Relaxed structures from a DFT study of Si2H6 adsorbed on Si-terminated tetragonal MoSi2(112) precovered with 14.5 F per nm²

They can include metastable forms and reference structures, such as a clean host or a free molecule. Learned potentials proposed many of the starting structures, and made any amorphous part.

A slab (F18H6Mo24Si62), relaxed in rev-vdW-DF2 with the first 48 atoms held:
110
Lattice="12.8556 0 0 -3.222 9.6417 0 0 0 27.5" pbc="T T F"
Si 3.178 3.18 6
Si 9.606 3.18 6
Si -0.039 6.394 6
Si 6.389 6.394 6
Si 3.172 9.608 6
Si 9.6 9.608 6
Si 5.609 2.397 6.673
Si 12.036 2.397 6.673
Si 2.392 5.611 6.673
Si 8.82 5.611 6.673
Si -0.825 8.825 6.673
Si 5.603 8.825 6.673
Mo 1.581 1.583 7.321
Mo 8.009 1.583 7.321
Mo 4.793 4.797 7.321
Mo 11.22 4.797 7.321
Mo 1.576 8.011 7.321
Mo 8.004 8.011 7.321
Si 3.982 0.769 7.968
Si 10.41 0.769 7.968
Si 0.765 3.983 7.968
Si 7.193 3.983 7.968
Si 3.977 7.197 7.968
Si 10.404 7.197 7.968
Si 3.196 3.199 8.641
Si 9.624 3.199 8.641
Si -0.02 6.413 8.641
Si 6.407 6.413 8.641
Si 3.191 9.627 8.641
Si 9.619 9.627 8.641
Mo 5.597 2.385 9.289
Mo 12.024 2.385 9.289
Mo 2.38 5.599 9.289
Mo 8.808 5.599 9.289
Mo -0.836 8.813 9.289
Mo 5.591 8.813 9.289
Si 1.57 1.571 9.937
Si 7.997 1.571 9.937
Si 4.781 4.785 9.937
Si 11.209 4.785 9.937
Si 1.564 7.999 9.937
Si 7.992 7.999 9.937
Si 4 0.787 10.609
Si 10.428 0.787 10.609
Si 0.784 4.001 10.609
Si 7.212 4.001 10.609
Si 3.995 7.215 10.609
Si 10.423 7.215 10.609
Mo 3.196 3.189 11.244
Mo 9.597 3.187 11.237
Mo -0.029 6.388 11.21
Mo 6.381 6.387 11.223
Mo 3.169 9.597 11.234
Mo 9.607 9.629 11.273
Si 5.609 2.3 11.93
Si 2.37 5.581 11.87
Si 11.973 2.408 12.027
Si -0.861 8.827 11.995
Si 8.759 5.573 12.056
Si 5.543 8.762 12.05
Si 4.787 4.783 12.397
Si 1.652 1.637 12.524
Si 8.029 1.592 12.456
Si -1.599 4.833 12.501
Si 1.55 7.98 12.545
Si 7.986 8.017 12.475
Mo 0.819 4.01 13.13
Mo 4.039 0.762 13.186
Mo 10.42 0.844 13.225
Mo 3.976 7.144 13.244
Mo -2.396 7.247 13.2
Mo 7.145 3.992 13.266
Si -0.06 6.342 13.728
Si 9.416 9.441 13.819
Si 3.096 3.171 13.872
Si 5.405 2.564 14.517
Si 8.822 2.622 14.47
Si 2.241 5.81 14.514
Si 2.565 9.033 14.466
Si 5.385 5.471 14.553
F 0.638 0.799 14.854
Si 11.456 2.255 15.044
F -0.007 3.194 15.041
F 9.644 6.059 14.985
F 6.424 9.287 15.036
Si 8.09 5.421 15.097
Si 5.042 8.364 15.076
F -0.301 9.445 15.166
F 7.249 0.211 15.268
F 10.511 3.656 15.264
F 7.399 6.899 15.348
Si -1.311 8.137 15.375
F 2.027 8.591 15.928
F 8.619 2.159 16.001
F 5.482 2.349 16.115
H 2.696 2.516 16.061
F 5.145 5.211 16.126
F 2.14 5.632 16.109
F -0.403 7.115 16.247
F 11.5 1.669 16.521
F -2.357 8.547 16.521
F 8.154 4.855 16.586
F 5.04 7.962 16.613
Si 2.587 2.638 17.579
H 1.125 2.764 17.855
H 3.287 3.9 17.948
H -0.301 9.16 18.264
H 5.021 0.747 18.394
Si 3.559 0.8 18.67
H 3.333 1.009 20.131

A slab (F18H6Mo24Si62), relaxed in rev-vdW-DF2 with the first 48 atoms held:
110
Lattice="12.8556 0 0 -3.222 9.6417 0 0 0 27.5" pbc="T T F"
Si 3.178 3.18 6
Si 9.606 3.18 6
Si -0.039 6.394 6
Si 6.389 6.394 6
Si 3.172 9.608 6
Si 9.6 9.608 6
Si 5.609 2.397 6.673
Si 12.036 2.397 6.673
Si 2.392 5.611 6.673
Si 8.82 5.611 6.673
Si -0.825 8.825 6.673
Si 5.603 8.825 6.673
Mo 1.581 1.583 7.321
Mo 8.009 1.583 7.321
Mo 4.793 4.797 7.321
Mo 11.22 4.797 7.321
Mo 1.576 8.011 7.321
Mo 8.004 8.011 7.321
Si 3.982 0.769 7.968
Si 10.41 0.769 7.968
Si 0.765 3.983 7.968
Si 7.193 3.983 7.968
Si 3.977 7.197 7.968
Si 10.404 7.197 7.968
Si 3.196 3.199 8.641
Si 9.624 3.199 8.641
Si -0.02 6.413 8.641
Si 6.407 6.413 8.641
Si 3.191 9.627 8.641
Si 9.619 9.627 8.641
Mo 5.597 2.385 9.289
Mo 12.024 2.385 9.289
Mo 2.38 5.599 9.289
Mo 8.808 5.599 9.289
Mo -0.836 8.813 9.289
Mo 5.591 8.813 9.289
Si 1.57 1.571 9.937
Si 7.997 1.571 9.937
Si 4.781 4.785 9.937
Si 11.209 4.785 9.937
Si 1.564 7.999 9.937
Si 7.992 7.999 9.937
Si 4 0.787 10.609
Si 10.428 0.787 10.609
Si 0.784 4.001 10.609
Si 7.212 4.001 10.609
Si 3.995 7.215 10.609
Si 10.423 7.215 10.609
Mo 3.186 3.187 11.23
Mo 9.594 3.175 11.229
Mo -0.035 6.404 11.234
Mo 6.391 6.38 11.222
Mo 3.184 9.614 11.247
Mo 9.597 9.609 11.241
Si 5.553 2.385 11.883
Si 2.35 5.595 11.913
Si 5.614 8.732 11.92
Si 11.968 2.374 12.036
Si -0.867 8.794 12.037
Si 8.771 5.536 12.057
Si 8.032 7.993 12.435
Si 1.597 1.613 12.479
Si 7.997 1.563 12.452
Si -1.611 4.845 12.484
Si 4.806 4.789 12.464
Si 1.619 8.062 12.513
Mo 4.039 0.827 13.145
Mo 10.377 0.767 13.249
Mo 7.166 3.935 13.247
Mo 0.825 4.066 13.172
Mo 3.999 7.169 13.15
Mo -2.427 7.263 13.269
Si 3.093 9.512 13.9
Si 2.847 2.852 14.115
Si -0.425 5.995 14.317
Si 8.8 9.003 14.432
Si 5.689 2.321 14.497
Si 8.789 2.462 14.543
Si 2.323 5.774 14.51
Si 5.553 5.781 14.533
Si 5.39 9.011 14.501
F -0.067 2.979 14.995
F 9.499 6.103 15.042
F 0.894 7.045 14.955
F 0.046 9.488 15.011
Si 11.377 2.101 15.077
Si 8.091 5.218 15.111
Si -1.437 8.707 15.085
F 0.953 0.506 15.295
F 10.369 3.489 15.305
F 7.087 6.643 15.34
F 2.744 2.722 15.728
F -0.825 5.486 15.799
F 8.415 2.005 16.047
F 5.14 5.228 15.992
F 8.616 8.582 15.978
H 2.585 9.017 16.04
F 5.55 2.312 16.098
F 2.479 5.482 16.082
F 5.466 8.762 16.093
F 11.457 1.628 16.592
F 8.153 4.756 16.631
F -1.362 8.156 16.575
Si 2.437 9.242 17.551
H 4.338 0.271 17.725
H 6.763 0.524 17.932
H 3.813 6.492 18.431
H 1.359 6.374 18.466
Si 2.552 7.222 18.74
H 2.551 7.62 20.181

A slab (F18H6Mo24Si62), relaxed in rev-vdW-DF2 with the first 48 atoms held:
110
Lattice="12.8556 0 0 -3.222 9.6417 0 0 0 27.5" pbc="T T F"
Si 3.178 3.18 6
Si 9.606 3.18 6
Si -0.039 6.394 6
Si 6.389 6.394 6
Si 3.172 9.608 6
Si 9.6 9.608 6
Si 5.609 2.397 6.673
Si 12.036 2.397 6.673
Si 2.392 5.611 6.673
Si 8.82 5.611 6.673
Si -0.825 8.825 6.673
Si 5.603 8.825 6.673
Mo 1.581 1.583 7.321
Mo 8.009 1.583 7.321
Mo 4.793 4.797 7.321
Mo 11.22 4.797 7.321
Mo 1.576 8.011 7.321
Mo 8.004 8.011 7.321
Si 3.982 0.769 7.968
Si 10.41 0.769 7.968
Si 0.765 3.983 7.968
Si 7.193 3.983 7.968
Si 3.977 7.197 7.968
Si 10.404 7.197 7.968
Si 3.196 3.199 8.641
Si 9.624 3.199 8.641
Si -0.02 6.413 8.641
Si 6.407 6.413 8.641
Si 3.191 9.627 8.641
Si 9.619 9.627 8.641
Mo 5.597 2.385 9.289
Mo 12.024 2.385 9.289
Mo 2.38 5.599 9.289
Mo 8.808 5.599 9.289
Mo -0.836 8.813 9.289
Mo 5.591 8.813 9.289
Si 1.57 1.571 9.937
Si 7.997 1.571 9.937
Si 4.781 4.785 9.937
Si 11.209 4.785 9.937
Si 1.564 7.999 9.937
Si 7.992 7.999 9.937
Si 4 0.787 10.609
Si 10.428 0.787 10.609
Si 0.784 4.001 10.609
Si 7.212 4.001 10.609
Si 3.995 7.215 10.609
Si 10.423 7.215 10.609
Mo 3.192 3.182 11.228
Mo 9.593 3.178 11.221
Mo 6.389 6.382 11.227
Mo 3.177 9.603 11.212
Mo 9.594 9.618 11.239
Mo -0.021 6.416 11.297
Si 5.561 2.35 11.896
Si 2.387 5.585 11.886
Si 5.595 8.735 11.937
Si 11.962 2.373 12.036
Si -0.882 8.827 12.029
Si 8.748 5.539 12.07
Si 7.997 1.567 12.38
Si 1.604 1.619 12.481
Si 4.83 4.765 12.471
Si 11.204 4.811 12.487
Si 8.02 8.026 12.456
Si 1.651 8.072 12.541
Mo 4.046 0.816 13.161
Mo 0.842 4.063 13.165
Mo 4.016 7.148 13.166
Mo 10.407 7.263 13.237
Mo 10.352 0.796 13.252
Mo 7.166 3.907 13.255
Si -0.249 6.21 13.889
Si 2.876 2.842 14.112
Si 2.904 9.293 14.309
Si 5.704 2.263 14.51
Si 2.483 5.618 14.48
Si 5.345 9.017 14.488
Si 8.781 9.065 14.474
Si 8.629 2.274 14.559
Si 5.602 5.762 14.55
F -0.009 2.966 14.961
F 9.543 6.102 15.035
F -0.051 9.549 15.038
Si 11.327 2.251 15.056
Si 8.162 5.171 15.107
F 0.607 7.046 15.071
Si -1.467 8.67 15.072
F 0.82 0.449 15.249
F 10.553 3.697 15.277
F 7.117 6.597 15.316
F 2.729 2.694 15.721
F 2.498 8.971 15.848
F 5.159 5.214 16.001
F 8.56 8.576 15.991
F 8.456 2.025 16.141
F 5.561 2.288 16.108
F 2.462 5.5 16.076
F 5.535 8.746 16.064
F 11.406 1.702 16.549
H -0.387 5.095 16.548
F 8.217 4.744 16.634
F -1.461 8.119 16.56
Si -0.377 5.006 18.047
H 0.965 2.102 18.065
H 2.566 3.873 18.545
H 11.088 4.651 18.46
H -0.035 6.36 18.571
Si 1.172 3.398 18.776
H 0.967 3.181 20.239

A slab (F18Mo24Si60), relaxed in rev-vdW-DF2 with the first 48 atoms held:
102
Lattice="12.8556 0 0 -3.222 9.6417 0 0 0 27.5" pbc="T T F"
Si 3.178 3.18 6
Si 9.606 3.18 6
Si -0.039 6.394 6
Si 6.389 6.394 6
Si 3.172 9.608 6
Si 9.6 9.608 6
Si 5.609 2.397 6.673
Si 12.036 2.397 6.673
Si 2.392 5.611 6.673
Si 8.82 5.611 6.673
Si -0.825 8.825 6.673
Si 5.603 8.825 6.673
Mo 1.581 1.583 7.321
Mo 8.009 1.583 7.321
Mo 4.793 4.797 7.321
Mo 11.22 4.797 7.321
Mo 1.576 8.011 7.321
Mo 8.004 8.011 7.321
Si 3.982 0.769 7.968
Si 10.41 0.769 7.968
Si 0.765 3.983 7.968
Si 7.193 3.983 7.968
Si 3.977 7.197 7.968
Si 10.404 7.197 7.968
Si 3.196 3.199 8.641
Si 9.624 3.199 8.641
Si -0.02 6.413 8.641
Si 6.407 6.413 8.641
Si 3.191 9.627 8.641
Si 9.619 9.627 8.641
Mo 5.597 2.385 9.289
Mo 12.024 2.385 9.289
Mo 2.38 5.599 9.289
Mo 8.808 5.599 9.289
Mo -0.836 8.813 9.289
Mo 5.591 8.813 9.289
Si 1.57 1.571 9.937
Si 7.997 1.571 9.937
Si 4.781 4.785 9.937
Si 11.209 4.785 9.937
Si 1.564 7.999 9.937
Si 7.992 7.999 9.937
Si 4 0.787 10.609
Si 10.428 0.787 10.609
Si 0.784 4.001 10.609
Si 7.212 4.001 10.609
Si 3.995 7.215 10.609
Si 10.423 7.215 10.609
Mo 3.198 3.191 11.243
Mo 9.596 3.187 11.237
Mo -0.029 6.388 11.211
Mo 6.381 6.387 11.223
Mo 3.169 9.597 11.233
Mo 9.607 9.629 11.272
Si 5.614 2.299 11.932
Si 2.368 5.586 11.87
Si 11.972 2.409 12.027
Si -0.861 8.826 11.996
Si 8.759 5.573 12.06
Si 5.543 8.763 12.051
Si 4.787 4.783 12.401
Si 1.649 1.634 12.521
Si 8.03 1.592 12.459
Si -1.6 4.834 12.501
Si 1.55 7.981 12.547
Si 7.987 8.016 12.475
Mo 0.817 4.009 13.127
Mo 4.039 0.761 13.182
Mo 10.421 0.843 13.223
Mo 3.976 7.145 13.242
Mo -2.394 7.248 13.203
Mo 7.144 3.99 13.27
Si -0.06 6.343 13.732
Si 3.11 3.189 13.817
Si 9.417 9.441 13.821
Si 5.399 2.555 14.535
Si 8.829 2.625 14.473
Si 2.237 5.822 14.521
Si 2.562 9.034 14.47
Si 5.394 5.482 14.551
F 0.638 0.804 14.851
Si 11.461 2.25 15.045
F -0.009 3.196 15.043
F 9.645 6.061 14.985
F 6.423 9.288 15.032
Si 8.093 5.421 15.101
Si 5.04 8.367 15.076
F 10.502 3.651 15.25
F -0.297 9.461 15.164
F 7.247 0.214 15.262
F 7.398 6.898 15.348
Si -1.299 8.152 15.383
F 2.031 8.587 15.929
F 8.62 2.156 16
F 5.427 2.337 16.128
F 5.141 5.211 16.117
F 2.161 5.607 16.109
F -0.382 7.13 16.241
F 11.497 1.67 16.522
F -2.336 8.557 16.533
F 8.159 4.854 16.588
F 5.039 7.964 16.61
